amorphous oxide of Ga and Zn in the atomic ratio 5:1, O atom (neighbours Ga at 1.83 Å (which has 4 O), Ga at 1.88 Å (4 O), Ga at 1.99 Å (6 O); 2.36 Å from the defect) at interstitial H (charge -1; as H on metal; nearest metals Zn at 1.6 Å, Ga at 1.7 Å, Ga at 3.0 Å, Ga at 3.1 Å and Ga at 3.6 Å) / r2SCAN ΔSCF (remark: not checked against measurements; a learned potential made the glass; usually not the lowest form at this charge; without the cell's charged background, about 0.2 eV higher per unit of positive charge) / EB(O 1s) − ⟨EB(O 1s, defect-free film)⟩ -0.42 eV
amorphous oxide of Ga and Zn in the atomic ratio 1:2, O atom (neighbours Ga at 1.82 Å (which has 4 O), Ga at 1.89 Å (4 O), Zn at 2.00 Å (4 O)), defect-free, quenched sample 5 / LAK ΔSCF on r2SCAN geometries (remark: not checked against measurements; a learned potential made the glass) / EB(O 1s) − ⟨EB(O 1s, defect-free film)⟩ 0.29 eV
amorphous SiO2 on amorphous InGaZnO4, O atom (bonded to 1 Ga at 1.89 Å, 1 W at 1.90 Å and 1 In at 2.22 Å; bonded to the added W; 6.3 Å into the amorphous InGaZnO4 from the other interface) at W on Ga's site with added H (charge +3; spin moment 1 μB; 6.8 Å into the amorphous InGaZnO4 from the interface) in a stack / HSE06 ΔSCF (remark: atoms' shifts narrowly missed their lab check; one small model of the interface; the mean of any spin-split line; includes a wider rearrangement of the stack; an unsure alignment) / oxygen 1s binding energy minus its average over the interior of the amorphous InGaZnO4 lacking the defect 1.48 eV
amorphous oxide of Ga and Zn in the atomic ratio 1:1, O atom (neighbours Ga at 1.83 Å (which has 4 O), Ga at 1.85 Å (3 O), Zn at 1.99 Å (4 O); 3.44 Å from the defect) at an O vacancy holding one H (charge -1; as H on metal; the missing O was bonded to 2 Ga and 1 Zn; nearest metals Ga at 1.4 Å, Ga at 2.0 Å, Zn at 2.0 Å, Ga at 3.3 Å and Ga at 3.5 Å) / HSE06 ΔSCF on r2SCAN geometries (remark: not checked against measurements; a learned potential made the glass; metals trap two of the electrons; includes a lasting rearrangement of the glass; without the cell's charged background, about 0.2 eV higher per unit of positive charge) / EB(O 1s) − ⟨EB(O 1s, defect-free film)⟩ -0.18 eV
metal-insulator-metal stack (amorphous HfO2, TaN(001) electrodes, O excess of 4.8 atoms/nm²), O atom (bonded to 1 Si at 1.64 Å and 2 Hf at 2.08 to 2.20 Å; bonded to the added Si; 4.3 Å into the amorphous HfO2 from the electrode's outer plane) at Si on Hf's site (3.0 Å into the amorphous HfO2 from the electrode's outer plane) in a stack / LAK ΔSCF on r2SCAN geometries (remark: atoms' shifts narrowly missed their lab check; one small model of the interface; the stack has a lower, rebuilt form; includes a wider rearrangement of the stack) / O 1s chemical shift relative to the same atom in the absence of the defect 1.10 eV
amorphous In-Ga oxide (In:Ga = 2:1), O atom (neighbours Ga at 1.90 Å (which has 4 O), In at 2.10 Å (5 O), In at 2.21 Å (5 O)), defect-free, quenched sample 3 / LAK ΔSCF on r2SCAN geometries (remark: not checked against measurements; a learned potential made the glass) / EB(O 1s) − ⟨EB(O 1s, defect-free film)⟩ -0.09 eV
amorphous InGa3Zn2O8 capped with amorphous Al2O3, O atom (bonded to 1 H at 0.96 Å, 1 Al at 1.88 Å and 1 Ga at 1.97 Å; bonded to the added H; 0.4 Å into the amorphous Al2O3 from the interface) at an O vacancy with added 2 H (charge +2; 0.9 Å into the amorphous InGa3Zn2O8 from the interface) in a stack / PBEsol ΔSCF on HSE06 geometries (remark: atoms' shifts narrowly missed their lab check; one small model of the interface; includes a wider rearrangement of the stack) / oxygen 1s binding energy minus its average over the interior of the amorphous Al2O3 lacking the defect 0.59 eV / O 1s ΔBE (initial-state part, ref. mean BE inside a-Al2O3 without the defect) 0.52 eV / O 1s final-state shift, referenced to the mean peak position in the interior of the pristine amorphous Al2O3 0.07 eV
amorphous oxide of In and Ga in the atomic ratio 1:5, O atom (neighbours Ga at 1.87 Å (which has 4 O), Ga at 1.88 Å (5 O), Ga at 1.91 Å (5 O)), defect-free, quenched sample 7 / r2SCAN ΔSCF (remark: not checked against measurements; a learned potential made the glass) / EB(O 1s) − ⟨EB(O 1s, defect-free film)⟩ 0.62 eV
Si2N2O-on-silicon system with (001) substrate orientation, O atom (bonded to 2 Si at 1.61 to 1.62 Å with an angle of 130°; 3.0 Å from the defect's centre; 1.8 Å into the amorphous Si2N2O from the interface) at a Si dangling bond (backed by three Si) with added F (charge 0; 0.3 Å into the Si from the interface) in a stack / PBEsol ΔSCF on HSE06 geometries (remark: atoms' shifts narrowly missed their lab check; one small model of the interface) / O 1s chemical shift relative to the same atom in the absence of the defect -0.10 eV / initial-state contribution to the O 1s core-level shift relative to the same atom without the defect -0.19 eV / final-state contribution to the O 1s core-level shift relative to the same atom without the defect 0.09 eV
amorphous InGaZnO4 capped with amorphous Al2O3, O atom (bonded to 3 Al at 1.82 to 2.13 Å and 1 In at 2.13 Å; bonded to the added In; 4.0 Å into the amorphous Al2O3 from the interface) at In on Al's site (charge 0; 5.1 Å into the amorphous Al2O3 from the interface) in a stack / PBEsol ΔSCF on HSE06 geometries (remark: atoms' shifts narrowly missed their lab check; one small model of the interface) / oxygen 1s binding energy minus its average over the interior of the amorphous Al2O3 lacking the defect 0.55 eV / O 1s ΔBE (initial-state part, ref. mean BE inside a-Al2O3 without the defect) 1.05 eV / O 1s final-state shift, referenced to the mean peak position in the interior of the pristine amorphous Al2O3 -0.50 eV
clean (110)-oriented InP surface, O atom (bonded to O, and to In of the surface) of intact adsorbed O2, coverage 0.68 per nm² / HSE06 ΔSCF on r2SCAN+rVV10 geometries (remark: not checked against measurements; a bond of the surface opens; less sure, as electrons probably drifted into a level that the hole pulls down) / O 1s binding energy shift relative to O bonded to 2 H in gas-phase H2O -4.05 eV
a-HfO2/1L-WS2 heterostructure, O atom (bonded to 3 Hf at 2.02 to 2.20 Å; 2.2 Å from the defect's centre; 4.1 Å into the amorphous HfO2 from the interface) at an O vacancy (charge +2; 3.2 Å into the amorphous HfO2 from the interface) in a stack / HSE06 ΔSCF on HSE06+D3(BJ) geometries (remark: atoms' shifts narrowly missed their lab check; one small model of the interface) / oxygen 1s binding energy minus its average over the interior of the amorphous HfO2 lacking the defect 0.84 eV
HfO2/SiO2 on Si(001), O atom (bonded to 1 Si at 1.69 Å and 2 Hf at 2.08 to 2.31 Å; 2.5 Å from the defect's centre; 0.2 Å into the amorphous SiO2 from the SiO2/HfO2 interface nearest the channel's upper face) at an O vacancy (charge 0; 2.1 Å into the amorphous SiO2 from the SiO2/HfO2 interface nearest the channel's upper face) in a stack / PBEsol ΔSCF on HSE06 geometries (remark: atoms' shifts narrowly missed their lab check; one small model of the interface) / O 1s chemical shift relative to the same atom in the absence of the defect -0.25 eV / initial-state contribution to the O 1s core-level shift relative to the same atom without the defect -0.05 eV / final-state contribution to the O 1s core-level shift relative to the same atom without the defect -0.20 eV
monoclinic ZrO2 (P21/c), Se on O's site, charge +2, on the O site with 3 Zr at 2.05 to 2.16 Å, atom: O with 1 Se at 1.92 Å and 3 Zr at 2.21 to 2.24 Å, 1.9 Å from the defect / PBEsol ΔSCF on r2SCAN geometries (remark: such values missed their lab check) / O 1s binding energy shift with respect to the corresponding site in the pristine bulk 1.33 eV / O 1s binding energy minus its site-averaged value in the defect-free lattice 1.11 eV
a-InGaZnO (In:Ga:Zn = 10:1:1), O atom (neighbours In at 2.00 Å (which has 5 O), In at 2.09 Å (5 O), In at 2.12 Å (6 O)), defect-free, quenched sample 7 / r2SCAN ΔSCF (remark: not checked against measurements; a learned potential made the glass) / EB(O 1s) − ⟨EB(O 1s, defect-free film)⟩ -0.23 eV
a-InGaZnO (In:Ga:Zn = 1:1:2), O atom (of a hydroxyl; neighbours Ga at 1.85 Å (which has 4 O), Zn at 2.20 Å (4 O), In at 2.22 Å (5 O); H at 1.015 Å; 1.01 Å from the defect) at interstitial H (charge +1; as a hydroxyl; nearest metals Ga at 2.5 Å, In at 2.7 Å, Zn at 2.7 Å, Zn at 2.7 Å and Zn at 2.9 Å) / HSE06 ΔSCF on r2SCAN geometries (remark: a learned potential made the glass; without the cell's charged background, about 0.2 eV higher per unit of positive charge) / EB(O 1s) − ⟨EB(O 1s, defect-free film)⟩ 1.53 eV
m-HfO2(001) on a-SiO2, O atom (bonded to 1 Si at 1.58 Å and 1 Hf at 2.03 Å with an angle of 114°; 3.2 Å from the defect's centre; 0.3 Å into the amorphous SiO2 from the interface) at an O vacancy with 2 Al in place of 2 Hf beside it (charge 0; 1.3 Å into the monoclinic HfO2 from the interface) in a stack / PBEsol ΔSCF on HSE06 geometries (remark: atoms' shifts narrowly missed their lab check; one small model of the interface) / O 1s chemical shift relative to the same atom in the absence of the defect -0.65 eV / initial-state contribution to the O 1s core-level shift relative to the same atom without the defect -0.75 eV / final-state contribution to the O 1s core-level shift relative to the same atom without the defect 0.10 eV
uncovered (110) face of tungsten, O atom (bonded to S, and to W of the surface) of intact adsorbed MeSO3H, coverage 0.88 per nm² / RPBE ΔSCF on r2SCAN+rVV10 geometries (remark: not checked against measurements; at best metastable, as a reacted form is lower) / core-level O 1s binding-energy shift (relative to O bonded to S in gaseous MeSO3H, 1.43 Å from its heavy neighbour, after adding the adsorbate-free surface's work function) -1.11 eV
uncovered (111) face of copper, O atom (bonded to C and Ti, and to Cu of the surface; one of 3 alike) of intact adsorbed Ti(OiPr)4, coverage 0.67 per nm² / PBEsol ΔSCF on r2SCAN+rVV10 geometries (remark: not checked against measurements) / core-level O 1s binding-energy shift (relative to O bonded to C and Ti in gaseous Ti(OiPr)4, after adding the adsorbate-free surface's work function) 0.18 eV
amorphous In-Ga-Zn oxide (In:Ga:Zn = 1:4:1), O atom (neighbours Ga at 1.90 Å (which has 4 O), Ga at 1.99 Å (5 O), In at 2.14 Å (6 O), In at 2.60 Å (5 O); 2.51 Å from the defect) at an O vacancy (charge 0; the missing O was bonded to 1 In and 2 Ga; nearest metals Ga at 1.3 Å, In at 1.9 Å, Ga at 2.0 Å, Zn at 3.3 Å and Ga at 3.4 Å) / r2SCAN ΔSCF (remark: not checked against measurements; a learned potential made the glass) / EB(O 1s) − ⟨EB(O 1s, defect-free film)⟩ -0.05 eV
amorphous oxide of In and Zn in the atomic ratio 2:1, O atom (neighbours Zn at 1.99 Å (which has 4 O), In at 2.09 Å (5 O), In at 2.14 Å (5 O), In at 2.21 Å (6 O)), defect-free, quenched sample 6 / r2SCAN ΔSCF (remark: not checked against measurements; a learned potential made the glass) / EB(O 1s) − ⟨EB(O 1s, defect-free film)⟩ 0.07 eV
Al2O3-on-silicon system with (001) substrate orientation, O atom (bonded to 2 Si at 1.74 to 1.75 Å and 1 Al at 2.05 Å; 3.2 Å from the defect's centre; 0.1 Å into the amorphous Al2O3 from the interface) at an O vacancy (charge +2; 2.8 Å into the amorphous Al2O3 from the interface) in a stack / HSE06 ΔSCF (remark: atoms' shifts narrowly missed their lab check; one small model of the interface; includes a wider rearrangement of the stack; not converged with the cell's size) / O 1s chemical shift relative to the same atom in the absence of the defect 1.52 eV
nitrided SiO2/Si0.75Ge0.25(110) (strained to Si), O atom (bonded to 2 Si at 1.62 Å with an angle of 128°; 3.1 Å from the defect's centre; 2.1 Å into the amorphous SiO2 from the interface) at an N dangling bond (backed by two Si) with O in place of the N (charge 0; 0.1 Å into the amorphous SiO2 from the interface) in a stack / PBEsol ΔSCF on HSE06 geometries (remark: atoms' shifts narrowly missed their lab check; one small model of the interface) / O 1s chemical shift relative to the same atom in the absence of the defect -0.27 eV / initial-state contribution to the O 1s core-level shift relative to the same atom without the defect -0.36 eV / final-state contribution to the O 1s core-level shift relative to the same atom without the defect 0.09 eV
amorphous oxide of In and Zn in the atomic ratio 1:2, O atom (neighbours Zn at 1.96 Å (which has 4 O), Zn at 2.01 Å (4 O), Zn at 2.02 Å (4 O), In at 2.13 Å (5 O)), defect-free, quenched sample 6 / HSE06 ΔSCF on r2SCAN geometries (remark: not checked against measurements; a learned potential made the glass) / EB(O 1s) − ⟨EB(O 1s, defect-free film)⟩ 0.33 eV